Simulation summary

## AuSn₄(010) deposited on CaS(100)
r²SCAN+rVV10 results
remark: this method failed a lab check: work of separation
work of separation per unit area: 0.596 J m-2

## FeCo(110) deposited on ThO₂(110)
r²SCAN+rVV10 results
remark: this method failed a lab check: work of separation
work of separation per unit area: 1.73 J m-2

## InAs₀.₉₃₇₅Sb₀.₀₆₂₅–In₀.₁₈₇₅Al₀.₈₁₂₅As₀.₅Sb₀.₅ heterointerface, coherently strained to (001)-oriented InAs
HSE06 with spin–orbit coupling results
conduction band offset of the second layer with respect to the first layer: 1.17 eV
valence band offset of the first layer with respect to the second layer: 0.0444 eV
computed bandgap of the first layer: 0.212 eV
computed bandgap of the second layer: 1.43 eV

## Cr₃C₂(001) deposited on K₂Te(110)
r²SCAN+rVV10 results
remark: this method failed a lab check: work of separation
work of separation per unit area: 1.00 J m-2